First-principles data

1. NbMnSi in P-62m, no. 189: r2SCAN meta-GGA bulk modulus K 158 GPa
2. YAlGeO5 in Pbam, no. 55: r2SCAN meta-GGA bulk modulus K 199 GPa
3. In2TeS4 in I4/m, no. 87: r²SCAN+rVV10 bulk modulus K 27 GPa
4. SrAs2O6 in P6_3/mcm, no. 193: r²SCAN+rVV10 bulk modulus K 129 GPa